Computed values

gaseous ReI4, name: rhenium tetraiodide by ωB97M-V//ωB97X-D3(BJ) -> change in the cation's energy on relaxing from the neutral's geometry -0.31 eV, change in the anion's energy on relaxing from the neutral's geometry -0.94 eV
amorphous Si₃N₄, surface groups: 4.3 NH₂/nm² + 4.3 NH/nm², tricarbonyl(trimethylenemethane)ruthenium adsorbed on a full inhibitor layer of acetic acid (bound by AcOH + NH2* → C2H3O2* + NH3; 4.3 per nm²), in-plane cell area 1.16 nm², pressure of the gas 10 Pa by transition-state theory on optB88-vdW//r²SCAN+rVV10 (remark: not checked against measurements; one patch of a glass that a learned potential made; the slab has a lower form; with estimated vibrations) -> log10 of the equilibrium fractional coverage by the intact molecule, ignoring reactions (250 °C) -6.5